First-principles data

r2SCAN+U run on NiYCaO4 in I4mm finished: E_form = -2.68 eV atom⁻¹
HSE06 run on CsAg2PS4 in I222 finished: computed Eg^dir = 2.56 eV, computed band gap including spin-orbit coupling = 2.45 eV